Computed values

(101)-oriented ScMo$_2$Ga$_4$ surface (I4/mmm), 4.1 Å film by PBEsol → mean distance to the nearest neighbour 2.576 Å, distance between the film's outermost nuclei 2.541 Å, shortest distance between two atoms 2.247 Å
(11$\bar{2}$0)-oriented Al$_5$P$_2$As$_3$ surface (R3m), 4.0 Å film by PBE → mean distance to the nearest neighbour 2.355 Å, distance between the film's outermost nuclei 2.568 Å, shortest distance between two atoms 2.304 Å
TiSSe (P3m1), sheet, 1 layer by PBE+D3(BJ) → mean distance to the nearest neighbour 2.454 Å, height between the outermost atoms 2.996 Å, lattice constant a 3.424 Å
(100)-oriented BaFe$_2$S$_4$ surface (I4/m), 3.6 Å film by LDA (remark: doubtful) → mean distance to the nearest neighbour 2.243 Å, distance between the film's outermost nuclei 2.911 Å, shortest distance between two atoms 2.083 Å